Computed values

| Formula | Case | Method | Remark | Result |
|---|---|---|---|---|
| WOCl4(a) + AlH3(a) → AlH3Cl(a) + WOCl3(a) on a W(110) surface | - | RPBE//rev-vdW-DF2 | this method puts whole depositions too far uphill | energy change of the surface reaction, each species adsorbed on its own -1.66 eV |
| β-Si3N4 (0001) slab with 6.0 surface NH2 and 6.0 surface NH per square nanometer | etch step (*N)2SiF2 + NH3(g) → (*N)SiF2(NH2) + *NH (NH3 breaking the Si-N back bond; once the site has reacted with 1 HF; the site also has a dative bond to *NH2), in-plane supercell area: 1.50 nm2 | RPBE//r²SCAN+rVV10 | not checked against measurements; other bonds change too | energy of reaction, separated reactants to product -0.28 eV; energy of reaction at the most stable site found, referenced to the separated reactants -0.36 eV |
| the reaction cyclo[C(CH3)(SiH)CHCHCHCH]* → cyclo[C(CH3)(Si)CHCHCHCH]* + H* on Si-terminated PtSi(011) (axes b < a < c) | - | rev-vdW-DF2 | not checked against measurements | energy change of the surface reaction, each species adsorbed on its own -0.28 eV |
| CH3CH2OH* + Cl* -> CH3CH2O* + HCl* on Rh (111) | - | optB88-vdW//rev-vdW-DF2 | not checked against measurements | energy change of the surface reaction, each species adsorbed on its own 1.24 eV |
| clean Si(001) 2×1 | reaction Si3H8(g) → SiH(SiH3)2* + H* (dissociative adsorption) at neighbouring atoms of two dimers in one row (bare Ge and bare Ge), 2.36 nm² simulation cell | RPBE//r²SCAN+rVV10 | not checked against measurements; a state with two lone dangling bonds may have a lower, spin-polarized form | product energy referenced to the separated reactants -0.59 eV |
| elementary step *CHNH2 → *CHNH + *H on the Si/Ti-terminated (131) facet of TiSi2 (C54 structure, a < b < c) | - | optB88-vdW//rev-vdW-DF2 | not checked against measurements | energy change of the surface reaction, each species adsorbed on its own -0.09 eV |
| bare TiN(100) | reaction MoO2Br2 → MoO2Br* + Br* at a full inhibitor layer of acetylacetone (enol) (bound by Hacac → C5H7O2* + ½ H2; 3.4 per nm²), 1.78 nm² cell | r²SCAN+rVV10 | not checked against measurements | ΔE, separated reactants → adsorbed products -0.82 eV |
| C–Si bond scission of adsorbed SiC to C* and Si* on Ir(111) | - | r²SCAN+rVV10//rev-vdW-DF2 | not checked against measurements | energy change of the surface reaction, each species adsorbed on its own -0.71 eV |
| elementary step *MoCl → *Mo + *Cl on the Si-terminated (110) surface of Mo5Si3 | - | r²SCAN+rVV10//rev-vdW-DF2 | this method puts whole depositions too far uphill | energy change of the surface reaction, each species adsorbed on its own 0.63 eV |
| decomposition of surface-bound SiI2OH to surface-bound SiI2 and OH on silicon-terminated Mo3Si(110) | - | rev-vdW-DF2 | not checked against measurements | energy change of the surface reaction, each species adsorbed on its own 0.40 eV |
| Si(100)-(2×1), with one Cl on each dimer atom | reaction Cl* + Si2H6 → SiH3* + SiH3Cl, 1.18 nm² cell | HSE06-D3(BJ)//r²SCAN+rVV10 | not checked against measurements; the gaseous product is hardly bound there | ΔE, separated reactants → adsorbed products -0.31 eV |
| bare ruthenium(0001) | reaction Ru(C6H6)(chd) → C12H13Ru* + H* (by C-H scission; Ru(C6H6)(chd) = (benzene)(1,3-cyclohexadiene)ruthenium) at a full inhibitor layer of aniline (bound by aniline → C6H6N* + ½ H2; 1.9 per nm²), 1.57 nm² periodic slab model | optB88-vdW//r²SCAN+rVV10 | not checked against measurements; a spectator ligand has slipped on or left its metal | ΔE, separated reactants → adsorbed products -0.22 eV |
| the reaction SiH2I* → SiHI* + H* on Si-terminated NbSi2(10-12) | - | RPBE//rev-vdW-DF2 | not checked against measurements; a bond is so stretched that an adsorbate may be little more than its pieces | energy change of the surface reaction, each species adsorbed on its own -0.22 eV |
| elementary step cyclo[C(CH2CH3)CH2CH2CH2CH2]* ⟶ cyclo[C(CH2CH3)CH2CH2CH2CH]* + H* on the Ni-terminated (100) facet of δ-Ni2Si in the cell setting b < a < c | - | RPBE//rev-vdW-DF2 | not checked against measurements | energy change of the surface reaction, each species adsorbed on its own -0.41 eV |
| non-crystalline SiO2 with 4.1 surface OH groups per square nanometer | reaction O-[C2H6ClSi]* + Hf(NMe2)4 → O-Hf(NMe2)3* + [C2H6ClSi]NMe2 (Hf(NMe2)4 = tetrakis(dimethylamido)hafnium) at a full inhibitor layer of dichlorodimethylsilane (bound by SiMe2Cl2 + H* → SiC2H6Cl* + HCl; 2.8 per nm²), less one molecule per cell,, 1.45 nm² periodic slab model | r²SCAN+rVV10 | not checked against measurements; one patch of a glass that a learned potential made; the slab has a lower form | ΔE, separated reactants → adsorbed products -0.63 eV; reaction energy including product desorption, relative to the separated reactants -0.73 eV |
| bare copper(111) | reaction C4H10N* + H2 → BuNH2 + H* at a full inhibitor layer of butylamine (bound by BuNH2 → C4H10N* + ½ H2; 6.1 per nm²), 1.48 nm² periodic slab model | optB88-vdW//r²SCAN+rVV10 | r2SCAN+rVV10 missed its lab check on layers' densities and losses | ΔE, separated reactants → adsorbed products -0.56 eV; reaction energy including product desorption, relative to the separated reactants 0.51 eV; net reaction energy with reactants and products at infinite separation and the surface annealed 0.43 eV; desorption energy E_des of the gas-phase product 1.06 eV |
| reaction Mo(cyclo[CCHCHCHCHCH])* → Mo* + cyclo[CCHCHCHCHCH]* on Mo(321) precovered with 7.2 C per nm² | periodic surface cell of 1.11 square nanometres | r²SCAN+rVV10//rev-vdW-DF2 | this method puts whole depositions too far uphill; the surface itself rearranges; the layer rearranges into a higher form than its reference, and a lower one may exist | energy change of the surface reaction, each species adsorbed on its own -0.29 eV |
| diamond(111), with one H on each top C atom | reaction C-H* + MoO2Cl2 → C-MoO2Cl* + HCl (ligand exchange on a hydrogen-ended surface), 0.88 nm² simulation cell | HSE06-D3(BJ)//r²SCAN+rVV10 | not checked against measurements | E_rxn (separated products vs. separated reactants) 1.40 eV; reaction energy to the adsorbed product state, referenced to the separated reactants, before desorption 1.07 eV; desorption energy E_des (gaseous product) 0.33 eV |
| reaction Ru(cyclo[CH2CHCHCHCHCH])(CO)3* → Ru(CO)3* + cyclo[CH2CHCHCHCHCH]* on Ru/Si-terminated CsCl-type RuSi(110) | - | rev-vdW-DF2 | this method puts whole depositions too far uphill | energy change of the surface reaction, each species adsorbed on its own -0.72 eV |
| the reaction AlH(CH3)2F* → AlH(CH3)2* + F* on Al-terminated RuAl(100) | - | rev-vdW-DF2 | this method puts whole depositions too far uphill | energy change of the surface reaction, each species adsorbed on its own 0.28 eV |
| TiO2 (amorphous) | reaction Ti-O + HF → Ti-F + H-O of one molecule with one Ti-O bond, one representative bond, d(Ti–O) = 1.95 Å, forming ∠Ti–O–Ti = 107° and 135°, attacked Ti bound to 6 O, leaving O to 3 Ti | r²SCAN on r²SCAN+rVV10 geometries | the same calculation in r2SCAN+rVV10 missed its lab check on reaction energies; a learned potential made the glass; other bonds change too; the search is unsure in glasses with a metal; the molecule splits at another bond first; the attacked bond doesn't fully break | reaction energy relative to the gas-phase molecule and the pristine glass (negative = exothermic) 0.22 eV |
| step ZnCl(ad) + H(ad) → HCl(ad) + Zn(ad) on the Ni (111) facet | - | RPBE//rev-vdW-DF2 | this method puts whole depositions too far uphill | energy change of the surface reaction, each species adsorbed on its own 1.67 eV |
| non-crystalline Al2O3 with 7.2 surface OH groups per square nanometer | reaction O-H* + AlMe2(OiPr) → O-AlMe(OiPr)* + CH4 (AlMe2(OiPr) = isopropoxodimethylaluminium) at a full inhibitor layer of aniline (bound by aniline + OH* → C6H6N* + H2O; 4.5 per nm²), less one molecule per cell,, 1.11 nm² periodic slab model | HSE06-D3(BJ)//r²SCAN+rVV10 | not checked against measurements; one patch of a glass that a learned potential made; other bonds change too; the slab has a lower form | ΔE, separated reactants → adsorbed products -1.39 eV; reaction energy including product desorption, relative to the separated reactants -2.53 eV |
| AlH3Cl* → AlH3* + Cl* on Al/Ni-terminated NiAl(110) | - | rev-vdW-DF2 | this method puts whole depositions too far uphill | energy change of the surface reaction, each species adsorbed on its own 0.57 eV |